* 3C-SiC (F-43m), interstitial As, charge +5, no free-carrier scattering, 1e20 defects/cm³: r2SCAN + T-matrix and Boltzmann transport (remark: this method missed its lab check on dopants that give free carriers; the defect's scattering is probably a little low; may not be converged in the phonon mesh) κ_lat at 300 K with boundary scattering (L = 20 nm) 23.1 W/m·K, κ_lat at 300 K with boundary scattering (L = 100 nm) 43.5 W/m·K, κ_lat at 300 K with boundary scattering (L = 1000 nm) 76.4 W/m·K